Computed values

Nb2 O4 Sr1 (Pbcm), sulfur substituting for oxygen (S(O)), defect at 4d (0.49, 0.65, 0.25), synthesis conditions under which it forms most readily by r2SCAN with HSE06 band edges -> energy of defect formation with the Fermi level at the gap centre 0.64 eV
TaMnCoIr (Pmmm) by r2SCAN -> V_zz at the Ir nucleus 16.1 ×10²¹ V/m², EFG asymmetry (Ir) 0.18, abs(C_Q) for Ir 318 MHz, highest Ir NQR frequency 160 MHz
Ba1 Cu1 Se3 Y1 (Cmcm) by r2SCAN + spin-orbit coupling (remark: The undoped crystal's own electrons and holes change the coefficient by 10 μV/K or more up to 10¹⁸ per cm³ at 900 K, and the second set's often at heavier doping and lower temperature too. Those values hang on the gap, and on giving electrons and holes the same relaxation time. r2SCAN usually makes a gap too narrow. HSE06 gives these bands a gap of 1.68 eV) -> thermopower S (undoped, c direction, 600 K) -9 uV/K
Cl5 Cs6 (C2/m) by r2SCAN+rVV10 -> magnetic moment per atom 0.00 Bohr magnetons per atom
CuGaTe2 (P3m1), electrons by HSE06 + spin-orbit coupling -> S at carrier concentration 1e+18 cm⁻³ and T = 900 K -56 uV/K, S at carrier concentration 1e+19 cm⁻³ and T = 900 K -62 uV/K, S at carrier concentration 1e+20 cm⁻³ and T = 900 K -109 uV/K, S at carrier concentration 1e+21 cm⁻³ and T = 900 K -110 uV/K
C1 Co2 Ru1 Zn1 (P4/mmm) by r2SCAN + spin-orbit coupling -> μ_orb of Co (spins ∥ c) 0.040 μ_B
Bi1 La1 O3 (R3c), holes by HSE06 + spin-orbit coupling -> S at carrier concentration 1e+18 cm⁻³ and T = 900 K 847 uV/K, S at carrier concentration 1e+19 cm⁻³ and T = 900 K 648 uV/K, S at carrier concentration 1e+20 cm⁻³ and T = 900 K 450 uV/K, S at carrier concentration 1e+21 cm⁻³ and T = 900 K 251 uV/K
Cs3 F9 K2 Sc1 (P3̄m1) by HSE06 -> largest magnitude of the magnetisation integrated over one F-centred atomic sphere 0.34 μ_B
Hf1 Mn1 Na2 Te4 (P2/m) by r2SCAN + spin-orbit coupling -> magnetic anisotropy constant K 0.0016 MJ/m³, magnetic anisotropy energy (MAE) 0.0022 meV per magnetic atom
ZrPd6Au2 (P42/mnm) by r2SCAN -> abs(C_Q) for Au 146 MHz, highest Au NQR frequency 72.9 MHz
Al3AsSe3 (Cm) by r2SCAN and r2SCAN+rVV10 -> refractive index n for polarisation along θ = 26° from z, φ = 0° from x 2.452, refractive index n for polarisation along θ = 64° from z, φ = 180° from x 2.472
B8 Nb7 Ru6 (P6/m) by r2SCAN -> C* value in CIELAB color space 3